Calculated properties

TlCrO2 (space group R-3m) by r²SCAN+rVV10 → magnetic moment 0.71 μB per atom
LiCuP$_{2}$O$_{6}$ (space group C2/c, No. 15) by HSE → theoretical least direct gap 4.40 eV, density 3.03 g/cm³, energy above competing phases 46 meV/atom
LiSi$_{4}$C$_{2}$N$_{3}$ (space group Cmc2$_{1}$, No. 36) by TASK → theoretical excess of the least direct gap over the band gap in TASK 0.00 eV
Mn6Sn2B (space group P-3m1) by HSE → theoretical band gap 0.00 eV
KCo$_{3}$CrO$_{8}$ (space group Cm, No. 8) by r²SCAN → volume 9.9 Å³ per atom
Ni$_{5}$PtAl$_{4}$ (space group R-3m, No. 166), spin-paired calculation by r²SCAN → volume 12.0 Å³ per atom
Co2V3O8 (space group R-3) by r²SCAN+U → density 4.67 g/cm³, energy above competing phases 73 meV/atom
La$_{2}$SiO$_{4}$Se (space group P2/c, No. 13) by GGA-PBE → theoretical band gap 1.97 eV